Simulation summary

a free-standing (101) film of 6 cation layers cut from polar orthorhombic (Pca21) ZrO2, polar axis c, bare | one-shot HSE06 on r2SCAN+rVV10 orbitals and geometries (remark: not checked against measurements) | polymorph energy of the bulk from which the slab was cut, measured from the monoclinic (P21/c) bulk: 62.4 meV per cation
unsupported 4-cation-layer HfO₂ (110) slab cleaved from the tetragonal P42/nmc phase, indexing cell: 3.6 × 3.6 × 5.2 Å, in-plane lattice: relaxed, reference area: as cut, surfaces: bare, symmetry: fixed | PBEsol on r2SCAN+rVV10 geometries (remark: not checked against measurements) | polymorph energy of the bulk from which the slab was cut, measured from the monoclinic (P21/c) bulk: 134.8 meV per cation
unsupported 6-cation-layer Hf₀.₅Zr₀.₅O₂ (001) slab cleaved from the tetragonal P42/nmc phase, indexed on a 3.6 × 3.6 × 5.2 Å cell, Hf and Zr in alternate planes, in-plane lattice relaxed, with areas as cut, bare | r2SCAN+rVV10 (remark: not checked against measurements) | polymorph energy of the bulk from which the slab was cut, measured from the monoclinic (P21/c) bulk: 94.5 meV per cation